Q: What does r²SCAN-D4//ωB97X-D3(BJ) give for the gas-phase ion-pair formation e⁻ + InMe2(NMe3) → InMe(NMe3)⁺ + CH3⁻ + e⁻ (remark: not checked against measurements)?
A: The thermochemical threshold at 0 K is 7.62 eV.

Task: estimate the ωB97M-V//ωB97X-D3(BJ) result for the polar dissociation of an isolated MoFCl3 molecule to MoCl3⁺ and F⁻ by electron impact (remark: not checked against measurements).
Answer: thermochemical threshold at 0 K 10.35 eV